Simulation summary

Calculations on As1 Cs1 Na2 in Pmmn, No. 59 with r²SCAN+rVV10 shifted to the HSE06 gap yield a calculated optical absorption onset relative to Eg of 0.26 eV, a photon energy hν at the 10 per micron onset of direct absorption of 2.05 eV, a direct optical absorption coefficient α at λ = 589 nm of 11 per μm and an ideal solar conversion efficiency of a 0.5 micron thick PV cell without phonon-assisted absorption of 21.4 %.